MACE-MPA-0 (machine-learned potential) gives Y2RuSi in Amm2 an energy of formation of -0.63 eV per atom.
GGA-PBEsol predicts that CsNaCdS2 in P3m1 has an energy of formation of -0.93 eV per atom.
r²SCAN gives CsKGa2S4 in I422 an energy of formation of -1.18 eV per atom.
OFR2 predicts that Nb4AuC2S in P-6m2 (remark: doubtful: it includes the strain energy of another functional's geometry) has an energy of formation of -0.74 eV per atom.
SCAN+rVV10 gives LaPdSb in F-43m an energy of formation of -1.25 eV per atom.
MACE-MPA-0+D3(BJ) (machine-learned potential) gives lithium niobate-type zinc metagermanate an energy of formation of -1.71 eV per atom.
r²SCAN predicts that TaPd2 in I4/mmm has an energy of formation of -0.45 eV per atom.
r²SCAN-L predicts that Ca4Ni in Pm-3m has an energy of formation of -0.03 eV per atom.
MACE-MPA-0 (machine-learned potential) predicts that V4CuGa in Cmmm has an energy of formation of -0.04 eV per atom.
PET-OMat-S (machine-learned potential) gives CrCu3As2 in P-4m2 an energy of formation of 0.01 eV per atom.
LDA gives RbK2Cu3As2 in R-3m an energy of formation of -0.30 eV per atom.
AM05 gives HfAlSi in P-62m (remark: doubtful: it includes the strain energy of another functional's geometry) an energy of formation of -0.53 eV per atom.
rev-vdW-DF2 predicts that MgCd4SeTe4 in R3m has an energy of formation of -0.58 eV per atom.
HSE06 gives Ti4N2AsSb in P-6m2 an energy of formation of -1.25 eV per atom.
MACE-MPA-0 (machine-learned potential) gives NbAuAl in P6_3/mmc an energy of formation of -0.31 eV per atom.
PET-OMat-S (machine-learned potential) predicts that SnZn3Se4 in R3m has an energy of formation of -0.56 eV per atom.